{"compound": "TaNb3O10", "space_group": "Pm, No. 6", "method": "DFT (PBE)", "formation energy [eV per atom]": -2.67}
{"compound": "L12 scandium trialuminide", "system": "(111) surface plane, 9.4 Å slab", "method": "DFT (PBEsol)", "remark": "doubtful", "density of states within about 0.2 eV of the Fermi level [states/eV per atom]": 0.492}
{"compound": "SnGeSi6", "space_group": "Cm", "method": "DFT (PBEsol)", "volume [Å³ per atom]": 21.8}
{"compound": "HfPdSi", "space_group": "Pnma, No. 62", "method": "SevenNet-l3i5+D3(BJ) (machine-learned potential)", "formation energy [eV per atom]": -1.02}